Phosphorus substituting for oxygen in monoclinic hafnium dioxide (No. 14) (4-fold Hf-coordinated O site, mean distance 2.20 Å, total magnetic moment 0 μB for q = +3 and 1 μB for q = +2, metastable configuration for q = +2) was studied in HSE06 hybrid DFT (remark: it has rearranged away from the named sites; one charge is never the lowest (negative U); the carrier changes its orbital on the way; such barriers missed their lab check, and real ones can be far lower), where its non-radiative electron-capture barrier by Marcus theory, starting from charge state +3 equals 0.00 eV.
An interstitial titanium atom in 4H-carborundum (spin state with total moment 1 μB for defect charge +3 and 2 μB for defect charge +2) was studied in HISS (remark: the carrier changes its orbital on the way; such barriers missed their lab check, and real ones can be far lower), where its nonradiative hole capture barrier in the Marcus approximation, charge state +2 before capture equals 0.11 eV.
An oxygen vacancy defect in sinoite (disilicon dinitride oxide) (spin state with total moment 0 μB for defect charge +2 and 1 μB for defect charge +1) was studied in r2SCAN meta-GGA (remark: one charge is never the lowest (negative U); such barriers missed their lab check, and real ones can be far lower), where its non-radiative electron-capture barrier by Marcus theory, starting from charge state +2 equals 0.98 eV, its classical barrier for hole capture at charge state +1 (configuration-coordinate diagram) equals 0.15 eV and its nonradiative hole capture barrier in the Marcus approximation, charge state +1 before capture equals 0.15 eV.
A nitrogen-on-aluminum antisite in aluminium nitride (net magnetization 0 μB (q = 0), 1 μB (q = -1), metastable geometry for q = -1) was studied in DD-r²SCAN (remark: a lower electronic state was found; other motions may carry the capture; such barriers missed their lab check, and real ones can be far lower), where its nonradiative hole capture barrier in the Marcus approximation, charge state -1 before capture equals 0.20 eV.
An interstitial hydrogen atom adjacent to lithium substituting for gallium in gallium(III) nitride (spin state with total moment 1 μB for defect charge 0 and 0 μB for defect charge -1) was studied in HSE06 hybrid DFT (remark: from an extrapolated curve; such barriers missed their lab check, and real ones can be far lower), where its non-radiative electron-capture barrier by Marcus theory, starting from charge state 0 equals 1.81 eV, its classical barrier for hole capture at charge state -1 (configuration-coordinate diagram) equals 0.00 eV and its nonradiative hole capture barrier in the Marcus approximation, charge state -1 before capture equals 0.00 eV.
Osmium substituting for silicon in β-trisilicon tetranitride (No. 176) (spin state with total moment 0 μB for defect charge 0 and 1 μB for defect charge -1) was studied in DD-r²SCAN (remark: the carrier changes its orbital on the way; such barriers missed their lab check, and real ones can be far lower), where its non-radiative electron-capture barrier by Marcus theory, starting from charge state 0 equals 1.37 eV.
Magnesium substituting for silicon in α-quartz silicon dioxide (No. 154) (spin state with total moment 1 μB for defect charge -1 and 0 μB for defect charge -2) was studied in HSE06 hybrid DFT (remark: other motions may carry the capture; the carrier moves to other atoms on the way, and a lower barrier may exist; such barriers missed their lab check, and real ones can be far lower), where its nonradiative hole capture barrier in the Marcus approximation, charge state -2 before capture equals 0.85 eV.
Within HSE06 hybrid DFT, gallium substituting for phosphorus in indium(III) phosphide (spin state with total moment 2 μB for defect charge 0 and 1 μB for defect charge -1) (remark: the spin is unsure; the carrier changes its orbital on the way; such barriers missed their lab check, and real ones can be far lower) is found to have a non-radiative electron-capture barrier by Marcus theory, starting from charge state 0 of 0.08 eV and a nonradiative hole capture barrier in the Marcus approximation, charge state -1 before capture of 0.27 eV.
Within HSE06 hybrid DFT, a zirconium vacancy defect in monoclinic zirconium oxide (No. 14) (spin state with total moment 1 μB for defect charge -3 and 0 μB for defect charge -4) (remark: one charge is never the lowest (negative U); the carrier changes its orbital on the way; the host also self-traps holes; such barriers missed their lab check, and real ones can be far lower) is found to have a nonradiative hole capture barrier in the Marcus approximation, charge state -4 before capture of 0.01 eV.
Substitutional iron in elemental silicon (spin state with total moment 3 μB for defect charge +1 and 4 μB for defect charge 0) was studied in HISS (remark: a lower electronic state was found; the spin is unsure; such barriers missed their lab check, and real ones can be far lower), where its nonradiative hole capture barrier in the Marcus approximation, charge state 0 before capture equals 0.02 eV.
As on O's site in beta-Ga2O3 (C2/m) (on the O site with 3 Ga neighbours at a mean 1.91 Å, net spin 1 μB at charge 0 and 0 μB at charge -1) was studied in r2SCAN meta-GGA (remark: one charge is never the lowest (negative U); the host also self-traps holes; such barriers missed their lab check, and real ones can be far lower), where its nonradiative hole capture barrier in the Marcus approximation, charge state -1 before capture equals 0.32 eV.
A vacancy of In in InGaZnO4 (P2/m) (with its cations ordered, on the In site with 6 O neighbours at a mean 2.19 Å, net spin 1 μB at charge -2 and 0 μB at charge -3) was studied in r2SCAN meta-GGA (remark: from an extrapolated curve; such barriers missed their lab check, and real ones can be far lower), where its non-radiative electron-capture barrier by Marcus theory, starting from charge state -2 equals 0.35 eV, its classical barrier for hole capture at charge state -3 (configuration-coordinate diagram) equals 0.10 eV and its nonradiative hole capture barrier in the Marcus approximation, charge state -3 before capture equals 0.08 eV.
Antimony substituting for aluminum in alpha-aluminium oxide (spin state with total moment 0 μB for defect charge +2 and 1 μB for defect charge +1) was studied in HISS (remark: one charge is never the lowest (negative U); such barriers missed their lab check, and real ones can be far lower), where its non-radiative electron-capture barrier by Marcus theory, starting from charge state +2 equals 0.53 eV, its classical barrier for hole capture at charge state +1 (configuration-coordinate diagram) equals 1.69 eV and its nonradiative hole capture barrier in the Marcus approximation, charge state +1 before capture equals 1.14 eV.
Within HISS, palladium substituting for zinc in zinc(II) oxide (spin state with total moment 3 μB for defect charge +1 and 2 μB for defect charge 0) (remark: such barriers missed their lab check, and real ones can be far lower) is found to have a non-radiative electron-capture barrier by Marcus theory, starting from charge state +1 of 0.41 eV, a classical barrier for hole capture at charge state 0 (configuration-coordinate diagram) of 0.10 eV and a nonradiative hole capture barrier in the Marcus approximation, charge state 0 before capture of 0.07 eV.
Y on Si's site in zinc-blende SiGe (F-43m) (an ordered alloy, net spin 1 μB at charge 0 and 0 μB at charge -1) was studied in HSE06 hybrid DFT (remark: other motions may carry the capture; such barriers missed their lab check, and real ones can be far lower), where its non-radiative electron-capture barrier by Marcus theory, starting from charge state 0 equals 0.52 eV.